When GaAlIn₆Sb₈ in Amm2 is calculated with MS2 (remark: doubtful: it includes the strain energy of another functional's geometry), the energy relative to the composition-weighted average of In₃GaSb₄ and In₃AlSb₄ in their I4̄2m forms is 0.297 meV/atom.